DFT results

PBEsol predicts that orthorhombic WPtNi in No. 44 has a volume of 14 Å³/atom.